First-principles data

HZO (Pc), vacant Hf site, total magnetic moment 1 μB for q = -1 and 0 μB for q = -2
functional: DD-r2SCAN
remark: the host also self-traps holes; such barriers missed their lab check, and real ones can be far lower
Marcus hole-capture barrier, q = -2: 0.07 eV

diamond cubic Si (Fd-3m), Ga on Si's site next to interstitial Cr, net spin 4 μB at charge +1 and 5 μB at charge 0
functional: HSE06 hybrid DFT
remark: the carrier changes its orbital on the way; such barriers missed their lab check, and real ones can be far lower
Marcus activation energy for electron capture by the defect in charge state +1: 2.26 eV
Marcus hole-capture barrier, q = 0: 0.13 eV

wurtzite GaN (P63mc), Ge on Ga's site next to a vacancy of Ga, net spin 3 μB at charge +1 and 2 μB at charge 0
functional: DD-r2SCAN
remark: the spin is unsure; the carrier changes its orbital on the way; such barriers missed their lab check, and real ones can be far lower
Marcus activation energy for electron capture by the defect in charge state +1: 1.39 eV
Marcus hole-capture barrier, q = 0: 0.19 eV